PBEsol (partly with r2SCAN force constants) + T-matrix and Boltzmann transport run on ZnInGaO4 (R3m), N on O's site, ordered model, (3 Ga + 1 Zn)-coordinated O site, charge -1, no free-carrier scattering, 1e20 defects/cm³ (remark: the same calculation in r2SCAN missed its lab check on dopants that give free carriers; the defect's scattering is probably a little low; the real, disordered material conducts heat much less well) finished: mean phonon-defect scattering rate at 1.5 THz (force-constant perturbation only) = 0.46 ns⁻¹
r2SCAN + T-matrix and Boltzmann transport run on 4H-SiC (P63mc, No. 186), H_C center, 4H polytype, quasi-cubic (k) C site, charge -1, H relaxed off the site, no free-carrier scattering, 1e20 defects/cm³ (remark: this method missed its lab check on dopants that give free carriers; the defect's scattering is probably a little low; rough, as a distortion around the defect is nearly unstable) finished: mean phonon-defect scattering rate at 2 THz (force-constant perturbation only) = 23 ns⁻¹, mean phonon-defect scattering rate at 3 THz (force-constant perturbation only) = 410 ns⁻¹, mean phonon-defect scattering rate at 4 THz (force-constant perturbation only) = 88 ns⁻¹, mean phonon-defect scattering rate at 6 THz (force-constant perturbation only) = 200 ns⁻¹, mean phonon-defect scattering rate at 8 THz (force-constant perturbation only) = 120 ns⁻¹, mean phonon-defect scattering rate at 12 THz (force-constant perturbation only) = 130 ns⁻¹
HSE06 (partly with r2SCAN force constants) + T-matrix and Boltzmann transport run on beta-Ga2O3, Fe_i center, charge +3, 5 unpaired electrons, no free-carrier scattering, 1e20 defects/cm³ (remark: the same calculation in r2SCAN missed its lab check on dopants that give free carriers; the defect's scattering is probably a little low; leaves out scattering by the defect's spin or reorientation; the longest shear waves are probably too slow; rough, as a distortion around the defect is nearly unstable) finished: mean phonon-defect scattering rate at 1 THz (force-constant perturbation only) = 4.4 ns⁻¹
HSE06 (partly with r2SCAN force constants) + T-matrix and Boltzmann transport run on zinc-blende ZnSe (F-43m), In on Zn's site, charge +1, no free-carrier scattering, 1e20 defects/cm³ (remark: the same calculation in r2SCAN missed its lab check on dopants that give free carriers; the defect's scattering is probably a little low) finished: mean phonon-defect scattering rate at 0.5 THz (force-constant perturbation only) = 0.0070 ns⁻¹, mean phonon-defect scattering rate at 1 THz (force-constant perturbation only) = 0.16 ns⁻¹, mean phonon-defect scattering rate at 1.5 THz (force-constant perturbation only) = 1.3 ns⁻¹, mean phonon-defect scattering rate at 2 THz (force-constant perturbation only) = 14 ns⁻¹, mean phonon-defect scattering rate at 3 THz (force-constant perturbation only) = 7.9 ns⁻¹
r2SCAN + T-matrix and Boltzmann transport run on zinc-blende GaAs (F-43m), Sn on As's site, charge +1, 2 unpaired electrons, no free-carrier scattering, 1e20 defects/cm³ (remark: this method missed its lab check on dopants that give free carriers; the defect's scattering is probably a little low; leaves out scattering by the defect's spin or reorientation; rough, as its electronic state depends on the k-points; sensitive to a small gap between the defect's levels) finished: mean phonon-defect scattering rate at 0.5 THz (force-constant perturbation only) = 0.047 ns⁻¹, mean phonon-defect scattering rate at 1 THz (force-constant perturbation only) = 1.0 ns⁻¹, mean phonon-defect scattering rate at 1.5 THz (force-constant perturbation only) = 9.6 ns⁻¹, mean phonon-defect scattering rate at 2 THz (force-constant perturbation only) = 57 ns⁻¹, mean phonon-defect scattering rate at 3 THz (force-constant perturbation only) = 58 ns⁻¹, mean phonon-defect scattering rate at 4 THz (force-constant perturbation only) = 11 ns⁻¹
r2SCAN + T-matrix and Boltzmann transport run on AlN, Ru_Al center, charge -2, 3 unpaired electrons, no free-carrier scattering, 1e20 defects/cm³ (remark: this method missed its lab check on dopants that give free carriers; the defect's scattering is probably a little low; leaves out scattering by the defect's spin or reorientation) finished: mean phonon-defect scattering rate at 2 THz (force-constant perturbation only) = 0.78 ns⁻¹, mean phonon-defect scattering rate at 3 THz (force-constant perturbation only) = 4.9 ns⁻¹, mean phonon-defect scattering rate at 4 THz (force-constant perturbation only) = 47 ns⁻¹, mean phonon-defect scattering rate at 6 THz (force-constant perturbation only) = 140 ns⁻¹, mean phonon-defect scattering rate at 8 THz (force-constant perturbation only) = 150 ns⁻¹, mean phonon-defect scattering rate at 12 THz (force-constant perturbation only) = 160 ns⁻¹
PBEsol (partly with r2SCAN force constants) + T-matrix and Boltzmann transport run on alpha-Al2O3 (R-3c, No. 167), C_O center, neutral, 2 unpaired electrons, 1e20 defects/cm³ (remark: the same calculation in r2SCAN missed its lab check; leaves out scattering by the defect's spin or reorientation) finished: mean phonon-defect scattering rate at 2 THz (force-constant perturbation only) = 0.15 ns⁻¹, mean phonon-defect scattering rate at 3 THz (force-constant perturbation only) = 0.85 ns⁻¹, mean phonon-defect scattering rate at 4 THz (force-constant perturbation only) = 3.0 ns⁻¹, mean phonon-defect scattering rate at 6 THz (force-constant perturbation only) = 42 ns⁻¹, mean phonon-defect scattering rate at 8 THz (force-constant perturbation only) = 58 ns⁻¹, mean phonon-defect scattering rate at 12 THz (force-constant perturbation only) = 81 ns⁻¹
r2SCAN + T-matrix and Boltzmann transport run on zinc-blende InP (F-43m), Cl on P's site, neutral, Cl relaxed off the site, like an interstitial beside a vacancy, 1e20 defects/cm³ (remark: this method missed its lab check; rough, as an atom is too loosely held to be harmonic) finished: mean phonon-defect scattering rate at 0.5 THz (force-constant perturbation only) = 0.81 ns⁻¹, mean phonon-defect scattering rate at 1 THz (force-constant perturbation only) = 51 ns⁻¹, mean phonon-defect scattering rate at 1.5 THz (force-constant perturbation only) = 130 ns⁻¹, mean phonon-defect scattering rate at 2 THz (force-constant perturbation only) = 72 ns⁻¹, mean phonon-defect scattering rate at 3 THz (force-constant perturbation only) = 66 ns⁻¹
PBEsol (partly with r2SCAN force constants) + T-matrix and Boltzmann transport run on zinc-blende GaSb (F-43m), N on Sb's site, neutral, 1e20 defects/cm³ (remark: the same calculation in r2SCAN missed its lab check; the host's gap nearly or wholly closes in this functional; sensitive to a small gap between the defect's levels) finished: mean phonon-defect scattering rate at 0.5 THz (force-constant perturbation only) = 0.014 ns⁻¹, mean phonon-defect scattering rate at 1 THz (force-constant perturbation only) = 1.0 ns⁻¹, mean phonon-defect scattering rate at 1.5 THz (force-constant perturbation only) = 36 ns⁻¹, mean phonon-defect scattering rate at 2 THz (force-constant perturbation only) = 89 ns⁻¹, mean phonon-defect scattering rate at 3 THz (force-constant perturbation only) = 7.8 ns⁻¹
r2SCAN + T-matrix and Boltzmann transport run on Si, B_i center, charge -1, no free-carrier scattering, 1e20 defects/cm³ (remark: this method missed its lab check on dopants that give free carriers; rough, as its electronic state depends on the k-points) finished: mean phonon-defect scattering rate at 1 THz (force-constant perturbation only) = 0.33 ns⁻¹, mean phonon-defect scattering rate at 1.5 THz (force-constant perturbation only) = 2.0 ns⁻¹, mean phonon-defect scattering rate at 2 THz (force-constant perturbation only) = 9.4 ns⁻¹, mean phonon-defect scattering rate at 3 THz (force-constant perturbation only) = 140 ns⁻¹, mean phonon-defect scattering rate at 4 THz (force-constant perturbation only) = 140 ns⁻¹, mean phonon-defect scattering rate at 6 THz (force-constant perturbation only) = 130 ns⁻¹
HSE06 (partly with r2SCAN force constants) + T-matrix and Boltzmann transport run on baddeleyite (ZrO2), Ge_Zr center, neutral, 1e20 defects/cm³ (remark: the same calculation in r2SCAN missed its lab check; the host's anharmonic force constants fit less well than usual) finished: mean phonon-defect scattering rate at 1.5 THz (force-constant perturbation only) = 1.6 ns⁻¹, mean phonon-defect scattering rate at 2 THz (force-constant perturbation only) = 7.5 ns⁻¹, mean phonon-defect scattering rate at 3 THz (force-constant perturbation only) = 90 ns⁻¹, mean phonon-defect scattering rate at 4 THz (force-constant perturbation only) = 87 ns⁻¹, mean phonon-defect scattering rate at 6 THz (force-constant perturbation only) = 79 ns⁻¹, mean phonon-defect scattering rate at 8 THz (force-constant perturbation only) = 120 ns⁻¹
HSE06 (partly with r2SCAN force constants) + T-matrix and Boltzmann transport run on wurtzite GaN (P63mc), interstitial Fe, charge +2, 4 unpaired electrons, no free-carrier scattering, 1e20 defects/cm³ (remark: the same calculation in r2SCAN missed its lab check on dopants that give free carriers; the defect's scattering is probably a little low; leaves out scattering by the defect's spin or reorientation; the force constants are rough) finished: mean phonon-defect scattering rate at 1 THz (force-constant perturbation only) = 0.15 ns⁻¹, mean phonon-defect scattering rate at 1.5 THz (force-constant perturbation only) = 0.94 ns⁻¹, mean phonon-defect scattering rate at 2 THz (force-constant perturbation only) = 4.0 ns⁻¹, mean phonon-defect scattering rate at 3 THz (force-constant perturbation only) = 55 ns⁻¹, mean phonon-defect scattering rate at 4 THz (force-constant perturbation only) = 150 ns⁻¹, mean phonon-defect scattering rate at 6 THz (force-constant perturbation only) = 130 ns⁻¹
PBEsol (partly with r2SCAN force constants) + T-matrix and Boltzmann transport run on ZnO, Sb_Zn center, charge +2, 1 unpaired electron, no free-carrier scattering, 1e20 defects/cm³ (remark: the same calculation in r2SCAN missed its lab check on dopants that give free carriers; the defect's scattering is probably a little low; leaves out scattering by the defect's spin or reorientation) finished: mean phonon-defect scattering rate at 1.5 THz (force-constant perturbation only) = 68 ns⁻¹, mean phonon-defect scattering rate at 2 THz (force-constant perturbation only) = 87 ns⁻¹, mean phonon-defect scattering rate at 3 THz (force-constant perturbation only) = 68 ns⁻¹, mean phonon-defect scattering rate at 4 THz (force-constant perturbation only) = 53 ns⁻¹
PBEsol (partly with r2SCAN force constants) + T-matrix and Boltzmann transport run on rutile SnO2 (P42/mnm), La on Sn's site, charge -1, no free-carrier scattering, 1e20 defects/cm³ (remark: the same calculation in r2SCAN missed its lab check on dopants that give free carriers; the defect's scattering is probably a little low) finished: mean phonon-defect scattering rate at 1.5 THz (force-constant perturbation only) = 8.7 ns⁻¹, mean phonon-defect scattering rate at 2 THz (force-constant perturbation only) = 36 ns⁻¹, mean phonon-defect scattering rate at 3 THz (force-constant perturbation only) = 85 ns⁻¹, mean phonon-defect scattering rate at 4 THz (force-constant perturbation only) = 99 ns⁻¹, mean phonon-defect scattering rate at 6 THz (force-constant perturbation only) = 120 ns⁻¹, mean phonon-defect scattering rate at 8 THz (force-constant perturbation only) = 72 ns⁻¹